First-principles data

PBEsol predicts that Mg<sub>2</sub>Hg<sub>4</sub>S<sub>3</sub>Te<sub>3</sub> in P3m1, #156 has a volumetric mass density of 6.364 g/cm3, a nearest-neighbor distance averaged over all atoms of 2.627 Å, a lattice parameter along the a axis of 4.340 Å, a lattice parameter c of 21.27 Å and an average distance from the Mg site to its 4 nearest neighbors of 2.583 Å.

PBE+D3(BJ) predicts that Au2Ga2SSe3 in P3m1 has a volumetric mass density of 6.912 g/cm3, a nearest-neighbor distance averaged over all atoms of 2.492 Å, a lattice parameter along the a axis of 4.197 Å, a lattice parameter c of 12.64 Å and an average distance from the Au site to its 4 nearest neighbors of 2.450 Å.